Computed values

With r²SCAN, we obtain for wurtzite-stannite ZnAg2GeS4 a density of 4.66 g/cm³, an energy above competing phases of 13 meV/atom and a cohesive energy of 3.32 eV/atom. In the lab, ZnAg2GeS4 (tetragonal) shows a density of 4.6799 g/cm³ (calculated from X-ray cell).
With Meep, on r2SCAN with the gap of HSE06, we obtain for tetragonal CoSb2O4 (P4_2/mbc) a wire-grid extinction ratio at 248 nm of 7.6 dB and a wire-grid transmittance at 248 nm of 76 %.
Calculations on double perovskite CaSr2TeO6 with r²SCAN yield a lattice thermal conductivity in r2SCAN at 300 K in the best direction of 2.93 W/(m K).
With r²SCAN, we obtain for garnet-type Tm2Ca3Ge3O12 a shear modulus of 59 GPa and a Young's modulus of 152 GPa.
Calculations on tetragonal Sc2La2Si2O (I4/mmm) (gap: HSE06) with Meep, on PBEsol yield a mask's difference in best focus between two pitches of 10.0 nm and a contrast of the mask's dense lines of 92.4 %.
Calculations on cubic rubidium calcium fluoride with G0W0 with spin-orbit coupling yield a calculated band gap of 11.03 eV. When it is measured, the band gap is 10.9 eV.
With r²SCAN, we obtain for triclinic As6O6S2 (P-1) a calculated band gap of 2.24 eV.
Calculations on monoclinic PbGe3Se4 (Pm) with perturbation theory (r2SCAN) yield an electronic permittivity, as AMSET was given it of 13.6.
Calculations on PdPtGe2 (P21/m) with r²SCAN yield a shear modulus of 60 GPa and a Young's modulus of 158 GPa.
With Boltzmann equation in the hybrid HSE06, we obtain for monoclinic VB2O4 (C2/c) (temperature: 300) (remark: without scattering by spins) a mean lattice thermal conductivity at 300 K by the Boltzmann equation in HSE06 of 40.66 W/(m K), a lattice thermal conductivity in its worst direction at 300 K by the Boltzmann equation in HSE06 of 34.10 W/(m K) and a ratio of the best direction's lattice thermal conductivity to the worst's at 300 K by the Boltzmann equation in HSE06 of 1.45.
Calculations on hexagonal Au5K (P6/mmm) with r²SCAN yield a bulk modulus of 92 GPa.
Calculations on NaZnAs (P4/nmm) with HSE yield a volume of 20.5 Å³/atom.